Calculations on β-Ga2O3 (space group C2/m) doped with 3.2×10²¹ cm⁻³ Ce (8.33% substitution on the Ga sublattice) (neutral dopant in a periodic supercell, site coordinated by 6 O, undoped r2SCAN lattice parameters, without SOC) with HSE06 on r2SCAN geometries (remark: not checked against measurements) yield a shift of the conduction band minimum on doping, referenced to the host atomic cores of 0.311 eV, a conduction-band-edge spectral weight after doping of 82 %, a Ce character of the CBM of 1.8 % and an exchange splitting of the conduction band minimum (minority minus majority spin) of -0.002 eV.
Calculations on aluminum-doped 4H-SiC (P6_3mc) containing 1.0×10²¹ cm⁻³ of substitutional Al_C (2.08% of that sublattice) (neutral dopant in a periodic supercell, hexagonal site with 4 Si neighbors, undoped r2SCAN lattice parameters, 3m site symmetry, without SOC) with TASK on r2SCAN geometries (remark: not checked against measurements; another form is close in energy, and other methods may prefer it) yield a shift of the conduction band minimum on doping, referenced to the host atomic cores of -0.016 eV, a conduction-band-edge spectral weight after doping of 96 %, an Al character of the CBM of 2.0 % and an exchange splitting of the conduction band minimum (minority minus majority spin) of 0.019 eV.
Calculations on 3C-SiC (F-43m) containing 1.5×10²¹ cm⁻³ of substitutional Sn_C (3.12% of the C sublattice) (periodic dopants in charge state q = 0, undoped lattice parameters from r2SCAN, w/o SOC) with HSE06 on r2SCAN geometries (remark: not checked against measurements) yield a shift of the conduction band minimum on doping, referenced to the host atomic cores of -0.028 eV, a conduction-band-edge spectral weight after doping of 96 % and a Sn character of the CBM of 3.8 %.
Calculations on InGaZnO4 in the R3m structure with 25% W occupancy of the Zn positions (dopant density 3.1×10²¹ cm⁻³) (crystal with separate Ga and Zn layers, neutral dopants in a periodic supercell, undoped r2SCAN lattice parameters, Cs site symmetry, without SOC) with HSE06 on r2SCAN geometries (remark: not checked against measurements; another form is close in energy, and other methods may prefer it) yield a shift of the conduction band minimum on doping, referenced to the host atomic cores of -0.547 eV, a conduction-band-edge spectral weight after doping of 62 %, a W character of the CBM of 17 % and an exchange splitting of the conduction band minimum (minority minus majority spin) of 0.426 eV.
Calculations on β-Ga2O3 (space group C2/m) doped with 3.2×10²¹ cm⁻³ S (5.56% substitution on the O sublattice) (periodic array of neutral dopants, site beside 3 Ga (1 of them tetrahedral), at the undoped r2SCAN lattice, no spin-orbit coupling) with TASK on r2SCAN geometries (remark: not checked against measurements) yield a shift of the conduction band minimum on doping, referenced to the host atomic cores of 0.252 eV, a conduction-band-edge spectral weight after doping of 93 % and a S character of the CBM of 2.7 %.
Calculations on 3C-SiC (F-43m) containing 1.8×10²¹ cm⁻³ of substitutional Ga_C (3.7% of the C sublattice) (periodic dopants in charge state q = 0, undoped lattice parameters from r2SCAN, w/o SOC) with LAK on r2SCAN geometries (remark: not checked against measurements) yield a shift of the conduction band minimum on doping, referenced to the host atomic cores of 0.011 eV, a conduction-band-edge spectral weight after doping of 95 %, a Ga character of the CBM of 4.2 % and an exchange splitting of the conduction band minimum (minority minus majority spin) of 0.017 eV.
With TASK on r2SCAN geometries, we obtain for gallium-doped 4H-SiC (P6_3mc) containing 1.0×10²¹ cm⁻³ of substitutional Ga_C (2.08% of that sublattice) (neutral dopant in a periodic supercell, hexagonal site with 4 Si neighbors, undoped r2SCAN lattice parameters, 3m site symmetry, without SOC) (remark: not checked against measurements; another form is close in energy, and other methods may prefer it) a shift of the conduction band minimum on doping, referenced to the host atomic cores of 0.004 eV, a conduction-band-edge spectral weight after doping of 97 %, a Ga character of the CBM of 2.5 % and an exchange splitting of the conduction band minimum (minority minus majority spin) of 0.013 eV.
Calculations on ZnO (P63mc) with Se on 2.78% of the O sites (1.2×10²¹ cm⁻³) (periodic array of neutral dopants, at the undoped r2SCAN lattice, no spin-orbit coupling) with HSE06 on r2SCAN geometries (remark: not checked against measurements) yield a shift of the conduction band minimum on doping, referenced to the host atomic cores of 0.082 eV, a conduction-band-edge spectral weight after doping of 97 % and a Se character of the CBM of 1.4 %.
With LAK on r2SCAN geometries, we obtain for zinc-blende SiC (3C, F-43m) containing 4.5×10²⁰ In atoms/cm³ in place of 0.926% of the Si atoms (periodic dopants in charge state q = 0, undoped lattice parameters from r2SCAN, w/o SOC) (remark: not checked against measurements; its carriers are neither clearly free nor bound) a shift of the conduction band minimum on doping, referenced to the host atomic cores of 0.028 eV, a conduction-band-edge spectral weight after doping of 99 %, an In character of the CBM of 0.8 % and an exchange splitting of the conduction band minimum (minority minus majority spin) of 0.000 eV.
Calculations on N-doped 2H-MoSe2 (P63/mmc, 6.25% of Se sites substituted, 2.0×10²¹ cm⁻³) (layered crystal in bulk form, neutral dopant superlattice, r2SCAN+rVV10 cell parameters of the undoped host, SOC excluded) with TASK on r2SCAN+rVV10 geometries (remark: not checked against measurements; its carriers are neither clearly free nor bound) yield a shift of the conduction band minimum on doping, referenced to the host atomic cores of 0.130 eV, a conduction-band-edge spectral weight after doping of 81 % and a N character of the CBM of 0.5 %.